First-principles data

PBE0@PBE predicts that KH2PO3S in Cm (+1% biaxial strain in the (010) plane, other dimensions held) has a theoretical minimum direct band gap of 6.746 eV.

DFT-PBE gives FeIr3 in Pm-3m (remark: not the ground state) a ρ of 18.75 g/cc, an avg. NN distance rNN of 2.705 angstrom, a lattice parameter a of 3.826 angstrom and an average Fe-site bond length (12 nearest neighbors) of 2.705 angstrom. As measured, it has a density of 19.3 g/cm³ (chengdeite, X-ray density) and a = 3.792 Å (chengdeite).

DFT (LDA) gives B₆AsSb₅ in P3m1 a hole effective mass mh* harmonically averaged over directions of 0.221 m0.

PET-OMat-S (machine-learned potential) gives Fe₂Pt₃Ni₃ in P4mm (biaxial ε∥ = +2%, (001) plane) an atomic volume of 13.2 Å³/atom.